YMgZnAl (space group F-43m), at 1.5 GPa by PBEsol (remark: without LO-TO splitting) → highest Γ-point phonon frequency 273 cm-1
HfO (space group P-62m) by SevenNet-0 (machine-learned potential) → mean atomic volume 12.4 Å^3/atom
Cu2SiTe3 (space group No. 8) by PET-OMat-S (machine-learned potential) → mean atomic volume 26.6 Å^3/atom
Ag3Si2 (space group No. 166) by PBEsol → mean atomic volume 15.9 Å^3/atom
NaBaSF (space group No. 129), +3.6% axial strain in the [001] direction by r2SCAN+D3(BJ) → static dielectric constant 10.4
KNaC2N2 (space group No. 15) by r2SCAN → ε_∞ (isotropic average) 2.104, long-wavelength refractive index n_∞ averaged over polarisation directions 1.450; vs experiment: KNaC2N2 (phase not stated): refractive index 1.465 (at 589 nm)
Ag2Cu (space group No. 139) by PET-OMat-S (machine-learned potential) → mean atomic volume 15.8 Å^3/atom
Ba2FeGa (space group No. 160) by MACE-MPA-0 (machine-learned potential) → enthalpy of formation 0.01 eV/atom
NiGaO3 (space group P63/mmc) by r2SCAN+SOC → computed energy band gap 0.00 eV
AuInSn (space group No. 31) by vdW-DF3-opt2 (remark: doubtful: it includes the strain energy of another functional's geometry) → enthalpy of formation -0.14 eV/atom
GeCu2O4 (space group No. 70), +1% biaxial strain parallel to (110) by HSE06 → lowest q = 0 optical phonon frequency ν_opt (minus sign if imaginary) 116.1 cm-1
YPb2SbO6 (space group No. 12) by MACE-MPA-0 (machine-learned potential) (remark: without LO-TO splitting) → highest Γ-point phonon frequency 676 cm-1
Sr2CuZn (space group No. 160), +3.6% strain along [11-20], no Poisson relaxation by HSEsol → N(E) within ~0.2 eV of E_F 0.591 states/eV per atom, Fermi-surface average of v_F 5.808 10⁵ m/s
CsYSTe (space group No. 160) by WC → mean atomic volume 32.5 Å^3/atom
MoNi2 (space group P6/mmm) by PBEsol (remark: without LO-TO splitting) → highest Γ-point phonon frequency 319 cm-1
Ba4Ge3O10 (space group No. 139), -1.5% axial strain in the [110] direction by PET-MAD-S 1.6+D3(BJ) (machine-learned potential) → E(ε) − E(0) 2.600 meV atom⁻¹, uniaxial tensile stress (negative in compression) -4.277 GPa
Mg3Cu2In (space group P4/mmm) by PBEsol → mean atomic volume 17.5 Å^3/atom
RbKZn2F6 (space group No. 225) by PBEsol (remark: doubtful) → harmonic average of the effective mass of holes over crystal directions 1.094 m0
InBiO2 (space group No. 194) by BEEF-vdW → N(E) within ~0.2 eV of E_F 0.148 states/eV per atom
TiNbVW (space group No. 216), -0.75% biaxial strain parallel to (001) by r2SCAN (remark: without LO-TO splitting) → highest Γ-point phonon frequency 241 cm-1
SrHfPd2 (space group P4/mmm) by LDA → enthalpy of formation -0.68 eV/atom
ZrGeSb (space group No. 129), -1% axial strain in the [001] direction by SevenNet-l3i5 (machine-learned potential) → mean atomic volume 21.4 Å^3/atom
SrAgO2 (space group No. 123) by PBEsol → c13 29.55 GPa, c33 137.4 GPa, c44 27.51 GPa, Poisson's ratio (Voigt–Reuss–Hill average) 0.290, longitudinal acoustic velocity (polycrystalline average) 5.188 km s⁻¹, v_t (polycrystal) 2.820 km s⁻¹
Ag2ZnSn (space group No. 119) by PBEsol (remark: doubtful) → c-axis resistivity–mean free path product 9.648 10⁻¹⁶ Ω m²